First-principles data

a-SiO2 with a surface OH coverage of 4.1 per nm², pyridine adsorbed, supercell area 1.45 nm², p_gas = 10 Pa; transition-state theory on HSE06-D3(BJ)//r2SCAN+rVV10 (remark: not checked against measurements; one patch of a glass that a learned potential made; the slab has a lower form); base-10 logarithm of the equilibrium fractional coverage of the intact adsorbate at 250 °C, without reactions -0.9
Mo(110) (clean surface), diethylzinc adsorbed on a full inhibitor layer of (dimethylamino)trimethylsilane (bound by SiMe3(NMe2) → SiC5H14N* + ½ H2; 2.0 per nm²), supercell area 1.54 nm², p_gas = 10 Pa; transition-state theory on r2SCAN+rVV10 (remark: not checked against measurements; the adsorbed precursor has a lower state, perhaps behind a barrier; the inhibitors move aside, over an unknown barrier; with estimated vibrations); base-10 logarithm of the equilibrium fractional coverage of the intact adsorbate at 250 °C, without reactions -1.3
pristine TiN(100), tricarbonyl(cycloheptatriene)molybdenum adsorbed on a full inhibitor layer of acetic acid (bound by AcOH → C2H3O2* + ½ H2; 5.6 per nm²), supercell area 1.78 nm², p_gas = 10 Pa; transition-state theory on optB88-vdW//r2SCAN+rVV10 (remark: not checked against measurements; with estimated vibrations); base-10 logarithm of the equilibrium fractional coverage of the intact adsorbate at 250 °C, without reactions -7.7
Ru(0001) (clean surface), (cyclopentadienyl)trimethoxohafnium adsorbed on a full inhibitor layer of butanethiol (bound by BuSH → C4H9S* + ½ H2; 5.7 per nm²), supercell area 1.57 nm², p_gas = 10 Pa; transition-state theory on optB88-vdW//r2SCAN+rVV10 (remark: not checked against measurements; with estimated vibrations); base-10 logarithm of the equilibrium fractional coverage of the intact adsorbate at 250 °C, without reactions -8.5
(0001) surface of β-Si3N4 with 6.0 OH and 6.0 NH groups per square nanometre, (dimethylamino)trimethylsilane adsorbed, supercell area 1.50 nm², p_gas = 10 Pa; transition-state theory on optB88-vdW//r2SCAN+rVV10 (remark: not checked against measurements; the slab has a lower form); base-10 logarithm of the equilibrium fractional coverage of the intact adsorbate at 250 °C, without reactions -3.5
a-HfO2 with a surface OH coverage of 6.7 per nm², bis(ethylcyclopentadienyl)ruthenium adsorbed, supercell area 1.19 nm², p_gas = 10 Pa; transition-state theory on rev-vdW-DF2//r2SCAN+rVV10 (remark: not checked against measurements; crowded by its periodic images; one patch of a glass that a learned potential made); base-10 logarithm of the equilibrium fractional coverage of the intact adsorbate at 250 °C, without reactions -3.3
a-Al2O3 with a surface OH coverage of 7.2 per nm², Mo(CO)6 adsorbed on a full inhibitor layer of isopropanol (bound by iPrOH + OH* → C3H7O* + H2O; 3.6 per nm²), supercell area 1.11 nm², p_gas = 10 Pa; transition-state theory on r2SCAN+rVV10 (remark: not checked against measurements; one patch of a glass that a learned potential made; the slab has a lower form; with estimated vibrations); base-10 logarithm of the equilibrium fractional coverage of the intact adsorbate at 250 °C, without reactions -8.5
hydroxylated monoclinic ZrO2(-111), with 4.5 bridging OH per nm², bis(ethylcyclopentadienyl)ruthenium adsorbed on a full inhibitor layer of 3-hexyne (bound by hexyne + H* → C6H11*; 3.0 per nm²), less one molecule per cell,, 1.33 nm² cell, gas at 10 Pa; transition-state theory on rev-vdW-DF2//r2SCAN+rVV10 (remark: not checked against measurements; the reference layer relaxed to a lower form; with estimated vibrations); base-10 logarithm of the equilibrium fractional coverage of the intact adsorbate at 250 °C, without reactions -9.2
bare W(110), (cyclopentadienyl)tris(dimethylamido)hafnium adsorbed on a full inhibitor layer of diethyl sulfide (bound by Et2S → C2H5S* + C2H5*; 2.7 per nm²), less one molecule per cell,, 1.48 nm² cell, gas at 10 Pa; transition-state theory on optB88-vdW//r2SCAN+rVV10 (remark: not checked against measurements; the inhibitors move aside, over an unknown barrier; with estimated vibrations); base-10 logarithm of the equilibrium fractional coverage of the intact adsorbate at 250 °C, without reactions -7.7
Cu(111) (clean surface), MoO2Cl2 adsorbed on a full inhibitor layer of pyridine (bound by pyridine → C5H4N* + ½ H2; 4.7 per nm²), supercell area 1.48 nm², p_gas = 10 Pa; transition-state theory on r2SCAN+rVV10 (remark: not checked against measurements; the adsorbed precursor is ionized, so this holds only at about one per cell; with estimated vibrations); base-10 logarithm of the equilibrium fractional coverage of the intact adsorbate at 400 °C, without reactions -4.1